an isolated pair of neutral H and W atoms, lowest electronic state found, head-on collision, by centre-of-mass energy | scalar-relativistic LDA (remark: not checked against measurements; lacks spin-orbit coupling, which matters here) | distance of closest approach (at 1 eV): 1.172 Å | distance of closest approach (at 3 eV): 1.102 Å | distance of closest approach (at 10 eV): 0.953 Å | distance of closest approach (at 30 eV): 0.761 Å | distance of closest approach (at 100 eV): 0.543 Å
Si, carbon–carbon defect pair (C_i–C_Si), charge 0, spin 1, about D2d symmetry, nucleus: Si with 4 Si at 2.35 to 2.36 Å, 9.24 Å from the atom with the most spin, mean of 8 alike | PBEsol on HSE06 geometries (remark: the isotropic part lacks core polarization) | isotropic ²⁹Si hyperfine coupling a: -4.73 MHz | axial ²⁹Si hyperfine coupling b (A∥ = a + 2b): -0.06 MHz
the gas-phase dissociative electron attachment e⁻ + CFBr → CBr⁻ + F | PBE0-D3(BJ)//ωB97X-D3(BJ) (remark: not checked against measurements) | thermochemical threshold energy at 0 K: 3.40 eV
ML SnS (SnS structure), armchair lattice constant changed by +2%, zigzag unchanged, internal coordinates relaxed from a polar input structure | r2SCAN+rVV10 (remark: not checked against measurements) | shortest Sn-S distance (Sn with 5 neighbors): 2.57 Å | longest Sn-S distance (Sn with 5 neighbors): 3.36 Å
NiAl [Pm-3m], B on Ni's site | r2SCAN (remark: not checked against measurements) | formation energy relative to that of B's most stable site (extreme Ni-rich limit, where a native defect costs no energy): 1.70 eV | formation energy relative to that of B's most stable site (extreme Al-rich limit, where a native defect costs no energy): 0.00 eV | formation energy relative to that of B's most stable site (chemical potentials midway between their two extremes): 0.67 eV
a stack of MoSe2, MoSe2 and WSe2 (bottom to top) in AbA BcB CaC stacking, sites lettered from the bottom, anions in capitals, strained to a common lattice | r2SCAN+rVV10 (remark: not checked against measurements) | share of the conduction band minimum on layer 2 from the bottom: 0.00 % | share of the conduction band minimum on layer 3 from the bottom: 0.00 %
amorphous SiO2 with 4.1 OH per nm², reaction [C2H3O2]* + HfCl4 → Cl* + [C2H3O2]HfCl3 at a full inhibitor layer of acetic acid (bound by AcOH + OH* → C2H3O2* + H2O; 3.4 per nm²), less one molecule per cell,, 1.45 nm² cell | r2SCAN+rVV10 (remark: one patch of a glass that a learned potential made; the slab has a lower form) | Bader charge of the reacting Si atom at the transition state: 3.29 e | Bader charge of the reacting O atom at the transition state: -1.39 e | Bader charge of the reacting Hf atom at the transition state: 2.49 e | Bader charge of the reacting Cl atom at the transition state: -0.67 e
free-standing (111) slab of monoclinic (P21/c) Hf0.5Zr0.5O2 with 5 cation layers, alternating Hf/Zr layers, coverage of 4 H2O per 49 Å² surface cell on each side | PBEsol on r2SCAN+rVV10 geometries (remark: the same calculation in r2SCAN+rVV10 missed its lab check) | surface energy (mean of both faces, relative to the crystal and free H2O at 0 K): -0.23 J/m² | energy change from the bare film (per H2O taken up, negative if favorable): -1.204 eV
gaseous MoF3Cl⁻, quartet, anion of: chlorotrifluoromolybdenum | PBE0-D3(BJ)//ωB97X-D3(BJ) (remark: the doublet is spin-contaminated, so the true gap may differ much) | electronic energy of the doublet relative to the quartet: 0.50 eV
amorphous InGaZnO4 of low density (5.53 g/cm³), O atom (bonded to 1 In, 1 Ga and 1 Zn; 3.05 Å from the defect) at interstitial H (charge -1; as H on metal; nearest metals In at 1.9 Å, In at 2.3 Å, Ga at 3.2 Å, In at 3.2 Å and In at 3.3 Å) | HSE06 on r2SCAN geometries (remark: such values missed their lab check; a learned potential made the glass; usually not the lowest form at this charge) | quadrupole coupling C_Q of ¹⁷O: 5.42 MHz
gas-phase dissociation W(NtBu)(NMe2) → W(NtBu) + NMe2 | B2GP-PLYP-D3(BJ)//ωB97X-D3(BJ) (remark: not checked against measurements; a ground state's spin is unsure; spin-contaminated) | bond dissociation energy at 0 K: 3.51 eV
gaseous TiI4, 10 Pa in N2 carrier gas at 100 Pa | ωB97M(2)//PBE0-D3(BJ) (remark: not checked against measurements) | log10 of the equilibrium fraction of formula units that are monomers (100 °C): 0.0 | log10 of the equilibrium fraction of formula units that are monomers (200 °C): 0.0 | log10 of the equilibrium fraction of formula units that are monomers (300 °C): 0.0 | log10 of the equilibrium fraction of formula units that are monomers (400 °C): 0.0
GaN, boron–boron defect pair (B_Ga–B_Ga), charge +1, spin 1/2, about C1 symmetry, nucleus: N with 1 B at 1.60 Å and 2 Ga at 2.00 to 2.01 Å, with the most spin | r2SCAN on HSE06 geometries | quadrupole coupling eQVzz/h of ¹⁴N: 3.74 MHz | net spin on the atom (in its Voronoi cell): 0.803 electrons
missing O atom near the interface of amorphous Al2O3 with amorphous InGa3Zn2O8, 0.4 Å into the amorphous Al2O3 from interface 2, total charge +2, reaction: H in the O vacancy + H on a nearby anion → the vacancy + H2 | r2SCAN (remark: one path at one site in one model; the H2 is bound to the site; an end point may not be fully relaxed; the path dips below its start; the reactants have a lower arrangement; not checked against measurements) | reaction energy (final less initial state): 0.53 eV
clean cobalt (0001) surface, reaction Hf(NMe2)4 → C8H23HfN4* + H* (by C-H scission; Hf(NMe2)4 = tetrakis(dimethylamido)hafnium) at a full inhibitor layer of acetylacetone (enol) (bound by Hacac → C5H7O2* + ½ H2; 2.7 per nm²), 1.47 nm² supercell | rev-vdW-DF2//r2SCAN+rVV10 (remark: not checked against measurements; from a constrained structure, not a true saddle; the inhibitors move aside, over an unknown barrier) | transition-state energy (relative to the separated reactants): 1.09 eV | activation barrier (from the adsorbed state): 1.71 eV
P21/c monoclinic phase of Hf0.5Zr0.5O2 with La dopants on 12.5% of cation sites and Nb co-dopants on 12.5%, fully relaxed, single Hf12Zr12La4Nb4O64 SQS | HSE06 (remark: not checked against measurements) | calculated band gap (counting any defect levels): 4.51 eV
hexagonal BN, interstitial tantalum (Ta_i), growth conditions chosen to minimise the dopant's formation energy, Ta chemical potential -0.92 eV referenced to the element | r2SCAN+rVV10 with HSE06 band edges (remark: a lower state may be missing; an unsure finite-size correction; not checked against measurements) | formation energy with Fermi level at valence band top (charge +3): 2.18 eV | formation energy with Fermi level at valence band top (charge +2): 1.82 eV
NH3* → NH2* + H* on Mo(110) | rev-vdW-DF2 (remark: this method missed its lab check) | activation barrier from the adsorbed reactant: 0.76 eV | energy of the transition state relative to the gas-phase reactant: -0.35 eV
wurtzite AlN co-doped with Ga (12.5% of cation sites) and Gd (12.5% of cation sites), fully relaxed, single Al36Ga6Gd6N48 SQS | r2SCAN+rVV10 | mean Bader charge of Al: 2.49 e | mean Bader charge of Gd: 1.85 e | mean Bader charge of Ga: 1.63 e | mean Bader charge of N: -2.30 e
(0001)-oriented WZ Al0.67Sc0.33N between two shorted SrMoO3(001) electrodes terminated by SrO planes, 8 cation planes thick, ordered alloy with zigzag chains of the rarer cation, cubic perovskite SrMoO3 strained to fit the film, abrupt single-domain model | r2SCAN+rVV10 (remark: the same calculation in HSE06 missed its lab check; an electrode reconstructed; sensitive to spin; carriers spilled into the film in r2SCAN+rVV10, so barriers and fields reflect a pinned band edge, not the interface) | electron barrier (interface that the polarization points away from): 1.90 eV | electron barrier (interface that the polarization points toward): -0.85 eV | hole barrier (interface that the polarization points away from): 0.37 eV | hole barrier (interface that the polarization points toward): 3.12 eV
wurtzite GaN with La on 8.33% of the cation sites, (0001) film at -1% biaxial strain, one quasi-random Ga44La4N48 cell, uniform polarization reversal through the layered hexagonal structure | r2SCAN+rVV10 | mean travel of the anions relative to the cations: 1.312 Å | effective charge of an anion over its travel: -2.94 e
Si-terminated fluorite NiSi2(111) under a monolayer of hexagonal BN, cut with its top layer 0.78 Å above the next (Ni) layer, 151 Å² surface cell | LAK + Boltzmann transport (remark: the same calculation in r2SCAN missed its lab check on pure metals) | diffuseness 1 - p of electron scattering (share of drift momentum lost, 0 if specular): 0.510 | added resistivity times thickness per surface of a thick film: 15.99 μΩ cm nm
the gas-phase dissociation RhOF2 → RhF2 + O | B2GP-PLYP-D3(BJ)//ωB97X-D3(BJ) (remark: not checked against measurements) | bond dissociation energy at 0 K: 3.47 eV
hexagonal YAgSn [P6_3mc], DFT-r2SCAN optimised crystal structure | PBEsol | product ρλ of resistivity and mean free path (constant mean free path, along a): 56.2 ×10⁻¹⁶ Ω m² | product ρλ of resistivity and mean free path (constant mean free path, along c): 118 ×10⁻¹⁶ Ω m² | product ρλ of resistivity and mean free path (constant mean free path, from the conductivity's mean over directions): 68.1 ×10⁻¹⁶ Ω m²